Mg3ZnO2S2 (Pmm2) | SevenNet-0 (machine-learned potential) (remark: doubtful: the cell and its end members may not have kept one structure) | mixing enthalpy with respect to Pmmn Mg₂OS and Pmmn Zn₂OS -35.43 meV/atom